{"formula": "substitutional As on Si sites at the (114)[1-10] symmetric tilt grain boundary of C11b-MoSi2", "case": "Si substitutional site, 3.0 Å off the boundary plane, 1 solute/0.81 nm²", "xc": "DFT (r2SCAN)", "remark": "not checked against measurements", "ΔE_seg from a substitutional site in bulk MoSi2 (negative = attractive) [eV]": -0.05}
{"formula": "substitutional Cl on an Si site at the coincidence interface between tetragonal MoSi2(110) and TiN(001)", "case": "1.06 nm² of interface per solute atom, surface cell ratio 6:12, relative rotation 1.7°, residual TiN strain 2.7% / -3.8%", "xc": "RPBE", "remark": "not checked against measurements; an idealized interface, with no sites tried inside the TiN", "ΔE_seg for the lowest-energy segregation site, bulk MoSi2 substitutional reference (negative = attractive) [eV]": -2.34}
{"formula": "Ti substituted for Mo at the coincidence heterointerface between (110)-oriented tetragonal MoSi2 and (110)-oriented bcc Ta", "case": "most open Mo site, substitutional, solute density 1 per 1.06 nm², matching ratio 3:7 surface cells, θ = 24.7°, Ta strain of 1.4% and -3.1%", "xc": "DFT (r2SCAN)", "remark": "not checked against measurements; an idealized interface, with no sites tried inside the Ta", "ΔE_seg from a substitutional site in bulk MoSi2 (negative = attractive) [eV]": -0.22}
{"formula": "C on the Si site at the tetragonal MoSi2(110)/O-terminated α-quartz SiO2(0001) coincidence interface", "case": "1.59 nm² of interface per solute atom, surface cell ratio 9:7, relative rotation 19°, residual SiO2 strain 4.4% / 4%", "xc": "DFT (r2SCAN)", "remark": "not checked against measurements; an idealized interface, with no sites tried inside the SiO2; the partner has distorted; the solute relaxes over 1 Å off that site", "ΔE_seg for the lowest-energy segregation site, bulk MoSi2 substitutional reference (negative = attractive) [eV]": -2.29}